Calculated properties

SiH2OH adsorbed on the Mo (321) facet was studied in rev-vdW-DF2, where its shortest Si–Mo bond length between adsorbate and surface equals 2.53 angstrom, its shortest H–Mo bond length between adsorbate and surface equals 1.85 angstrom, its intramolecular O–H bond length of the adsorbed species equals 0.97 angstrom, its intramolecular O–Si bond length of the adsorbed species equals 1.68 angstrom and its maximum Si-H bond length within the adsorbate equals 1.70 angstrom.